Calculated properties

According to SCAN+rVV10, PdSnS (010) [Pca2₁] (6.1 Å film) has a surface energy of 1.20 J/m2.
According to r2SCAN+D3(BJ)-ATM, Cd₂Hg₂ZnTe₅ (100) [I4̄m2] (4.5 Å film) (remark: doubtful: it includes the strain energy of another functional's geometry) has a surface energy of 0.27 J/m2.
At the LDA level, CoFe (010) [Cmme] (4.0 Å film) (remark: doubtful: it includes the strain energy of another functional's geometry) shows a surface energy of 3.03 J/m2.
According to r2SCAN+rVV10, NiCu₅Al₆ (010) [Cmmm] (6.2 Å film) has a surface energy of 1.25 J/m2.
At the LDA level, beta-rubidium silanide (110) (14.0 Å film) (remark: doubtful: it includes the strain energy of another functional's geometry) shows a surface energy of 0.23 J/m2.
At the r2SCAN level, the (11-20) surface of Y3AsS2 [P-3m1] (5.9 Å film) shows a surface energy of 1.24 J/m2.
At the PET-MAD-S 1.6 (machine-learned potential) level, Ta₃NbN₄ (100) [Imm2] (5.9 Å film) shows a surface energy of 3.34 J/m2.
At the HSE06 level, SrCaPtAl (112̄0) [R3m] (10.8 Å film) (remark: doubtful: it includes the strain energy of another functional's geometry) shows a surface energy of 0.73 J/m2.
According to MACE-MPA-0 (machine-learned potential), the (100) face of AlAsO₄ (aluminum arsenate) [Cmmm] (12.0 Å film) has a surface energy of 1.72 J/m2.
At the PBEsol+D3 level, InAl₃P₂Sb₂ (112̄0) [R3m] (8.4 Å film) (remark: doubtful: it includes the strain energy of another functional's geometry) shows a surface energy of 0.77 J/m2.
According to r2SCAN, the (010) surface of Sn2Se3 [Pnma] (4.0 Å film) has a surface energy of 0.13 J/m2.
According to SOGGA, the (110) surface of Cs2TaBr6 [Fm-3m] (3.8 Å film) (remark: doubtful: it includes the strain energy of another functional's geometry) has a surface energy of 0.11 J/m2.
At the HSE06 level, the (11-20) surface of SnGe8C [R3m] (5.9 Å film) (remark: doubtful: it includes the strain energy of another functional's geometry) shows a surface energy of 0.63 J/m2.
At the PBEsol+SOC level, the (010) surface of Co2PtNi3 [Amm2] (3.9 Å film) (remark: doubtful: the cell's symmetry or starting geometry may have kept it from a lower structure) shows a surface energy of 2.60 J/m2.
According to PBEsol, TiCrMnAl (110) [F4̄3m] (6.3 Å film) (remark: doubtful) has a surface energy of 2.43 J/m2.
According to SevenNet-l3i5 (machine-learned potential), the (110) surface of VMn2Zn [P4/mmm] (4.1 Å film) has a surface energy of 2.08 J/m2.
According to HSE06, the (010) surface of CsI2Br [Pnma] (13.1 Å film) has a surface energy of 0.05 J/m2.
According to vdW-DF-C09, the (110) surface of LaY2Cu [P4/mmm] (7.4 Å film) (remark: doubtful: it includes the strain energy of another functional's geometry) has a surface energy of 1.25 J/m2.
At the vdW-DF3-opt2 level, Nb₈V₂Mo (110) [C2/m] (8.7 Å film) (remark: doubtful: it includes the strain energy of another functional's geometry) shows a surface energy of 2.69 J/m2.
At the HSE12 level, LuFe₄Ge₂ (100) [P4₂/mnm] (10.5 Å film) (remark: doubtful: it includes the strain energy of another functional's geometry) shows a surface energy of 1.76 J/m2.
According to PBEsol, Sc₄FeRh₃ (100) [I4/mmm] (4.5 Å film) has a surface energy of 1.79 J/m2.
At the HSEsol level, Ca₃MgIn₄ (110) [P4/mmm] (13.1 Å film) (remark: doubtful: it includes the strain energy of another functional's geometry) shows a surface energy of 0.66 J/m2.
According to HSE06, Ta₂Nb₂CN₃ (112̄0) [P3̄m1] (7.7 Å film) (remark: doubtful: it includes the strain energy of another functional's geometry) has a surface energy of 2.58 J/m2.
According to HSE06, the (010) surface of Na2PtS2 [Immm] (6.6 Å film) (remark: doubtful: it includes the strain energy of another functional's geometry) has a surface energy of 0.31 J/m2.
At the HSE06 level, fluorite-type radium fluoride (311) (9.5 Å film) shows a surface energy of 0.64 J/m2.
According to r2SCAN, the (100) surface of GaSnBi [I4mm] (12.0 Å film) has a surface energy of 0.32 J/m2.
According to PBEsol, the (001) surface of NaH [Fm-3m] (14.3 Å film) has a surface energy of 0.23 J/m2.
According to TM, the (11-20) surface of Ga5N2As2Sb [R3m] (3.7 Å film) (remark: doubtful: it includes the strain energy of another functional's geometry) has a surface energy of 0.20 J/m2.
At the rigid-ion Morse (force field) level, Ti₂GeO₆ (001) [P4₂/mnm] (8.8 Å film) shows a surface energy of 2.30 J/m2.
According to HISS, YNi₆Ge₆ (101̄1) [P6/mmm] (7.7 Å film) (remark: doubtful: it includes the strain energy of another functional's geometry) has a surface energy of 1.40 J/m2.
At the LDA level, GaAl₄P₂As₃ (112̄0) [R3m] (5.9 Å film) (remark: doubtful: it includes the strain energy of another functional's geometry) shows a surface energy of 0.99 J/m2.
According to optPBE-vdW, the (110) surface of Y4HfN5 [I4/m] (21.3 Å film) (remark: doubtful: it includes the strain energy of another functional's geometry) has a surface energy of 1.88 J/m2.